Computed values

| Compound | Space group | Case | Functional | Remark | Result |
|---|---|---|---|---|---|
| IrGaGe<sub>2</sub>(010) slab | Cmcm, #63 | 12.8 Å film | r²SCAN | - | average nearest-neighbour interatomic distance 2.566 Å; distance between the top and bottom atomic planes of the slab 11.85 Å; shortest interatomic distance d<sub>min</sub> 2.456 Å |
| Sr<sub>2</sub>Cu<sub>4</sub>GeP<sub>3</sub> | P-4m2, #115 | neutral phosphorus vacancy (5-fold site), 40-atom cell | r²SCAN | - | mean radial displacement of the defect's first coordination shell (positive outward) 0.353 Å; max. displacement of host atoms 0.363 Å |
| TaSe2H | R3m | neutral H vacancy, 28-atom cell | M08-SO | doubtful: the moment doesn't fit the electron count, so bands are partly filled on this k-mesh | computed largest spacing between adjacent energy levels near the Fermi level 0.656 eV; computed occupied-unoccupied gap 0.000 eV; net magnetic moment of the simulation cell (spin only) 0.750 μB; highest spin moment of any atom 0.199 μB |
| TaCu | - | slab model of the (101) surface, about 10 Å thick ({221} on the underlying cubic axes) | r²SCAN | - | computed bandgap energy 0.00 eV |
| ScHfTi<sub>2</sub>Sb<sub>2</sub>(100) slab | I4mm, #107 | 9.9 Å film | r²SCAN | - | electron work function 3.79 eV |
| Ru4Ir | R-3m | (10-11) surface, 4.6 Å film | GGA-PBEsol | - | electron work function 4.79 eV |
| cinnabar-type CdTe | P3121 | - | GGA-PBEsol | - | computed occupied-unoccupied gap 0.062 eV |
| BPSe4 | I-4 | (100) surface, 5.6 Å film | optB86b-vdW | doubtful: it includes the strain energy of another functional's geometry | surface energy γ 0.37 J/m² |
| CuVO<sub>3</sub>(010) slab | Cm, #8 | 6.3 Å film | vdW-DF2 | - | CBM depth below vacuum 5.25 eV |
| Cu<sub>3</sub>InSe<sub>4</sub>(100) slab | I-42m, #121 | 5.6 Å film | HISS | - | valence band maximum below the vacuum level 5.60 eV |
| LaAg<sub>3</sub>Sb<sub>2</sub>(10-10) slab | P-3m1, #164 | 16.0 Å film | HISS | doubtful: it includes the strain energy of another functional's geometry | surface energy γ 0.79 J/m² |
| Ru<sub>6</sub>Pt | C2/m, #12 | neutral carbon interstitial, 35-atom cell | HSEsol | - | density of electronic states g(E) within roughly 0.4 eV on either side of the Fermi level 0.734 states/eV per atom |
| Nb3Zn | Pm-3n | - | GGA-PBEsol | - | density of electronic states g(E) within roughly 0.4 eV on either side of the Fermi level 1.248 states/eV per atom |
| ScTi3Co6Ni2 | R3m | - | SOGGA | - | density of electronic states g(E) within roughly 0.4 eV on either side of the Fermi level 1.289 states/eV per atom; spin polarisation in the vicinity of the Fermi level -26.67 %; highest spin moment of any atom 1.042 μB |
| YSc<sub>2</sub>Pd<sub>3</sub>(110) slab | P4/mmm, #123 | 9.4 Å film | HSEsol | - | density of electronic states g(E) within roughly 0.2 eV on either side of the Fermi level 0.443 states/eV per atom |
| Ga<sub>7</sub>P<sub>4</sub>As<sub>2</sub>Sb | Cm, #8 | neutral gallium vacancy (site 2 of 7), 42-atom cell | HSE12 | doubtful: the moment doesn't fit the electron count, so bands are partly filled on this k-mesh | computed largest spacing between adjacent energy levels near the Fermi level 0.408 eV; computed occupied-unoccupied gap 0.000 eV; net magnetic moment of the simulation cell (spin only) 2 μB; highest spin moment of any atom 0.386 μB |